When Au1 Na1 O2 (#63) is calculated with PBEsol+D3(BJ), the enthalpy of formation is -0.7 eV per atom.